Calculated properties

## Ta3Ir6CuAu2 (Immm)
HSE06 results
calculated VBM–CBM gap: 0.00 eV